First-principles data

With r2SCAN+D4, we obtain for ordered Al₀.₈Ga₀.₂N (Immm, No. 71) ((001)-plane biaxial strain: -3.6%, cell clamped out of plane) a lowest optical phonon at the zone centre (negative if imaginary) of 194.9 cm⁻¹, a mean electronic relative permittivity of 4.905 and a long-wavelength refractive index (mean over directions) of 2.215.
Calculations on ordered Ba₁.₅Sr₀.₅N₂Br (P1, No. 1) (at the lattice parameters of Ba₃SrN₄I₂) with DFT-PBEsol yield a lowest optical phonon at the zone centre (negative if imaginary) of 48.57 cm⁻¹.
With MEAM (force field), we obtain for Cu3Au-type Pt₃Ni ([110], [001] shear strain component = +2.25%) a lowest optical phonon at the zone centre (negative if imaginary) of 123.1 cm⁻¹.
With r2SCAN+D3(BJ), we obtain for ZrS2 (R-3m) (at 2 GPa) a lowest optical phonon at the zone centre (negative if imaginary) of 168.3 cm⁻¹.
Calculations on CdO (Fm-3m, No. 225) (-1.6% isotropic strain within the (001) plane) with DFT-HSE06 yield a lowest optical phonon at the zone centre (negative if imaginary) of 193.0 cm⁻¹.
With DFT-PBEsol, we obtain for CaPdAl₆ (P4/mmm, No. 123) a lowest optical phonon at the zone centre (negative if imaginary) of 101.2 cm⁻¹.
Calculations on Ga₂AlAsSb₂ (P3m1, No. 156) (+0.75% axial strain in the [0001] direction) with DFT-PBEsol yield a lowest optical phonon at the zone centre (negative if imaginary) of 43.14 cm⁻¹.
Calculations on Zn₃Ag (Cmmm, No. 65) with PET-OMat-S (machine-learned potential) yield a lowest optical phonon at the zone centre (negative if imaginary) of 47.34 cm⁻¹.
With DFT-HSE06, we obtain for CaLa2Li3 (P4/mmm) a lowest optical phonon at the zone centre (negative if imaginary) of 42.40 cm⁻¹.
Calculations on Zr₂Cd (P6₃/mmc, No. 194) with DFT-r2SCAN (remark: doubtful) yield a lowest optical phonon at the zone centre (negative if imaginary) of -85.06 cm⁻¹.
With PET-MAD-S 1.6 (machine-learned potential), we obtain for CaCu₂SiS₄ (I-42m, No. 121) a lowest optical phonon at the zone centre (negative if imaginary) of 64.32 cm⁻¹.
With rVV10, we obtain for GeBiTe₂Se (C2, No. 5) ((001)-plane biaxial strain: +1%, cell clamped out of plane) a lowest optical phonon at the zone centre (negative if imaginary) of 20.31 cm⁻¹.
With DFT-PBEsol, we obtain for ZrRuIr₆ (P4/mmm, No. 123) a lowest optical phonon at the zone centre (negative if imaginary) of 124.8 cm⁻¹, a resistivity from phonons at 300 K (in the basal plane) of 14.79 μΩ cm, a resistivity from phonons at 300 K (along c) of 14.23 μΩ cm, an electron-phonon coupling constant λ of 0.376 and an electrons' mean free path at 300 K of 5.890 nm.
With DFT-PBEsol, we obtain for ordered Cd₀.₂Zn₀.₈Te (P3m1, No. 156) a lowest optical phonon at the zone centre (negative if imaginary) of 15.21 cm⁻¹.
Calculations on TaNi6Ga (P4/mmm) with DFT-r2SCAN yield a lowest optical phonon at the zone centre (negative if imaginary) of 134.1 cm⁻¹.
With DFT-r2SCAN, we obtain for Rb₂AuBr₃Cl (Amm2, No. 38) a lowest optical phonon at the zone centre (negative if imaginary) of 53.65 cm⁻¹.
Calculations on NbRh₂Al₃ (P4/mmm, No. 123) ((001)-plane biaxial strain: +2%, cell clamped out of plane) with DFT-HSE06 yield a lowest optical phonon at the zone centre (negative if imaginary) of 107.5 cm⁻¹.
With DFT-PBEsol, we obtain for Mg₃Cd₂ZnTe₆ (P3m1, No. 156) a lowest optical phonon at the zone centre (negative if imaginary) of 20.13 cm⁻¹.
With rVV10, we obtain for AsSeCl (C2/m, No. 12) (at 3 gigapascals) a lowest optical phonon at the zone centre (negative if imaginary) of 68.27 cm⁻¹.
With DFT-r2SCAN, we obtain for BaSrCdAs2 (Cmc21) (-3% biaxial strain in the (001) plane) a lowest optical phonon at the zone centre (negative if imaginary) of 62.09 cm⁻¹.
With DFT-PBEsol, we obtain for TiZrMo2Si2 (I4mm) a lowest optical phonon at the zone centre (negative if imaginary) of 140.4 cm⁻¹.
Calculations on BeHgCdTe3 (Imm2) with DFT-r2SCAN yield a lowest optical phonon at the zone centre (negative if imaginary) of 23.20 cm⁻¹.
With PET-OMat-S (machine-learned potential), we obtain for WAgPtNi (I-4m2, No. 119) a lowest optical phonon at the zone centre (negative if imaginary) of 107.2 cm⁻¹.
With PET-OMat-S (machine-learned potential), we obtain for GaAl₆P₇ (I-4m2, No. 119) a lowest optical phonon at the zone centre (negative if imaginary) of 71.77 cm⁻¹, a mean lattice thermal conductivity at 300 K of 43.55 W/(m K), a lattice thermal conductivity across the c axis at 300 K of 52.95 W/(m K) and a mean lattice thermal conductivity at 300 K with a single isotope of each element of 43.97 W/(m K).
With DFT-PBEsol, we obtain for MgNbZnNi (F-43m, No. 216) a lowest optical phonon at the zone centre (negative if imaginary) of 123.5 cm⁻¹, an electron-phonon coupling constant λ of 0.596 and an electrons' mean free path at 300 K of 2.592 nm.
With DFT-PBEsol, we obtain for NiAl (P6/mmm) a lowest optical phonon at the zone centre (negative if imaginary) of 127.3 cm⁻¹.
Calculations on MgYLa₂O (P4/mmm, No. 123) with MACE-MPA-0 (machine-learned potential) yield a lowest optical phonon at the zone centre (negative if imaginary) of 60.26 cm⁻¹.
Calculations on NiCuAl₂ (P4/mmm, No. 123) with DFT-HSE06 yield a lowest optical phonon at the zone centre (negative if imaginary) of 95.17 cm⁻¹.
Calculations on CrNbC₂ (Pmm2, No. 25) with DFT-r2SCAN yield a lowest optical phonon at the zone centre (negative if imaginary) of 212.2 cm⁻¹.
Calculations on Al₆As₅Sb (P-4m2, No. 115) (at 2 gigapascals) with DFT-PBEsol yield a lowest optical phonon at the zone centre (negative if imaginary) of 51.25 cm⁻¹, a mean lattice thermal conductivity at 300 K of 31.42 W/(m K), a lattice thermal conductivity across the c axis at 300 K of 35.61 W/(m K), a lattice thermal conductivity along the c axis at 300 K of 23.03 W/(m K) and a mean lattice thermal conductivity at 300 K with a single isotope of each element of 31.60 W/(m K).
With DFT-HSE06, we obtain for InPO₄ (I-4, No. 82) a lowest optical phonon at the zone centre (negative if imaginary) of 97.74 cm⁻¹.
With MACE-MPA-0 (machine-learned potential), we obtain for Mo₂Ag₂Cu (I4mm, No. 107) (+0.8% axial strain in the [001] direction) a lowest optical phonon at the zone centre (negative if imaginary) of 70.01 cm⁻¹.